Formula, Space group, Method, Remark, Result
AuRuLa2, P4/mmm, r2SCAN, -, 5d-projected electron count per Au site in the occupied bands 9.6; centroid of the occupied Au 5d PDOS (E_F = 0) -4.97 eV
Sr2IrZn2, C2/m, r2SCAN, -, ε_2 at 0.5 eV excluding the intraband (Drude) term 49; ε_2 at 0.75 eV excluding the intraband (Drude) term 34; ε_2 at 1 eV excluding the intraband (Drude) term 28; ε_2 at 1.25 eV excluding the intraband (Drude) term 21; ε_2 at 1.5 eV excluding the intraband (Drude) term 18; ε_2 at 2 eV excluding the intraband (Drude) term 17
Zn2Ni2Y, I4/mmm, r2SCAN, -, formation energy -0.3 eV per atom
CoNdB5O10, P21/c, r2SCAN+U, 4f levels left out, computed minimum direct band gap 3.92 eV
Na5H7Se4O18, P-1, r2SCAN, -, average Na Bader charge 0.91 e; average H Bader charge 0.64 e; average Se Bader charge 2.96 e; average O Bader charge -1.16 e
Ag3Sb4F24, I-43d, r2SCAN, -, average Ag Bader charge 1.11 e; average Sb Bader charge 3.40 e; average F Bader charge -0.71 e
InCrS3, Cmc21, r2SCAN+rVV10, -, formation energy -0.8 eV per atom
Cr4GeSe8, R-3m, r2SCAN, "metallic, and in good metals electrons carry most of the heat", "B/G 1.72; P-wave velocity V_P 3.83 km/s; sound velocity v_T (shear mode) 2.19 km/s; mean acoustic wave velocity 2.43 km/s; Debye temperature θ_D 259 K; κ_L,min 0.58 W m⁻¹ K⁻¹"